{"formula": "CuSc5Se6S2", "sg": "#160", "case": "biaxially strained by +1% in the (0001) plane", "xc": "LDA", "calculated E_gap [eV]": 0.92}
{"formula": "Ag3AsSSe3", "sg": "#8", "xc": "PET-OMat-S (machine-learned potential)", "incompressibility [GPa]": 30}
{"formula": "MgCdSc3Ag intermetallic", "sg": "#139", "case": "biaxially strained by -2% in the (110) plane", "xc": "r²SCAN+SOC", "calculated E_gap [eV]": 0.00}
{"formula": "MnIr3Al2", "sg": "P-3m1", "case": "spins up-down-up-down", "xc": "LDA", "total magnetic moment per atom [μ_B/atom]": 0.00}
{"formula": "Rh4NiCu5", "sg": "P3m1", "xc": "HISS", "D(E) averaged from about 0.2 eV below to about 0.2 eV above EF [states/eV per atom]": 0.275, "degree of spin polarisation around EF [%]": -9.69, "largest atomic spin magnetic moment [μ_B]": 1.391}
{"formula": "Bi2WO6 (bismuth tungsten oxide)", "sg": "#41", "case": "biaxially strained by +1% in the (100) plane", "xc": "r2SCAN", "harmonic mean of the directional hole effective masses [m0]": 4.198, "ΔE vs. the undeformed cell [meV atom⁻¹]": 1.104, "avg. in-plane stress (+ = tension) [GPa]": 1.269}
{"formula": "Au2Sn intermetallic", "sg": "#225", "xc": "OFR2", "formation energy [eV per atom]": 0.01}
{"formula": "HfRuGe", "sg": "Pnma", "case": "+1% biaxial strain in the (100) plane", "xc": "HSE06", "D(E) averaged from about 0.4 eV below to about 0.4 eV above EF [states/eV per atom]": 0.174}
{"formula": "SnZn5S2Se4", "sg": "C2/m", "xc": "PBEsol", "volume per atom [A^3/atom]": 19.9}
{"formula": "NiCo6In", "sg": "P4/mmm", "xc": "LDA", "formation energy [eV per atom]": 0.12}
{"formula": "Ru3Co3Ni2", "sg": "Immm", "xc": "PBEsol+DMFT", "largest long-lived d-shell local moment in the paramagnetic state [μ_B]": 0.545, "max. instantaneous d moment [μ_B]": 1.579, "quasiparticle mass enhancement 1/Z": 1.638}
{"formula": "Ca3N2 (calcium nitride)", "sg": "#194", "measured": "Ca3N2 (α, anti-bixbyite, Ia-3): band gap = 1.55 eV", "xc": "HSE12", "calculated Eg (direct) [eV]": 2.711}
{"formula": "ZrTi2N (zirconium titanium nitride)", "sg": "#65", "xc": "PBEsol", "formation energy [eV per atom]": -1.12}
{"formula": "Ba2Pt4Sn3Bi intermetallic", "sg": "#115", "xc": "r2SCAN", "D(E) averaged from about 0.2 eV below to about 0.2 eV above EF [states/eV per atom]": 0.509}
{"formula": "MoWY2Si2C", "sg": "#8", "case": "uniaxial [001] strain of +1%", "xc": "SOGGA11", "D(E) averaged from about 0.2 eV below to about 0.2 eV above EF [states/eV per atom]": 0.280, "ΔE vs. the undeformed cell [meV atom⁻¹]": 0.768, "axial stress under uniaxial loading (tensile positive) [GPa]": 1.536}
{"formula": "Ca2MgAuN (calcium magnesium gold nitride)", "sg": "#123", "xc": "optB86b-vdW", "D(E) averaged from about 0.2 eV below to about 0.2 eV above EF [states/eV per atom]": 0.542}
{"formula": "Al6BAs7", "sg": "#160", "xc": "PBEsol", "formation energy [eV per atom]": -0.27}
{"formula": "Li2NbF6 (lithium niobium fluoride)", "sg": "#149", "xc": "r2SCAN", "crystallographic density Dx [g/cm³]": 3.726, "mean nearest-neighbour distance [angstrom]": 1.997, "cell parameter a [angstrom]": 5.207, "lattice parameter c [angstrom]": 4.190, "avg. NN distance at the Nb site (6 neighbors) [angstrom]": 1.986}
{"formula": "VZr2S4Te2", "sg": "#8", "case": "[010]–[001] shear strain: +3%", "xc": "r²SCAN+D3(BJ)", "D(E) averaged from about 0.2 eV below to about 0.2 eV above EF [states/eV per atom]": 0.396, "degree of spin polarisation around EF [%]": 70.58, "largest atomic spin magnetic moment [μ_B]": 1.535, "ΔE vs. the undeformed cell [meV atom⁻¹]": 1.862, "shear stress component [GPa]": 0.801}
{"formula": "GdSH", "sg": "P4/nmm", "case": "at 4 GPa", "xc": "PBEsol", "volume change [%]": -4.100}
{"formula": "TaW6Mo intermetallic", "sg": "#123", "xc": "optB88-vdW+SOC", "D(E) averaged from about 0.2 eV below to about 0.2 eV above EF [states/eV per atom]": 0.391}
{"formula": "B8P6SbAs", "sg": "#38", "case": "uniaxial [001] strain of -1.2%", "xc": "HSE06", "calculated E_gap [eV]": 1.64}
{"formula": "Rb2ZnCdAs2 (rubidium zinc cadmium arsenide)", "sg": "#115", "case": "with the lattice vectors of Cs2ZnCdAs2", "xc": "M06-SX", "calculated Eg (direct) [eV]": 0.335}
{"formula": "Mo3Au intermetallic", "sg": "#223", "xc": "HSE06", "incompressibility [GPa]": 271}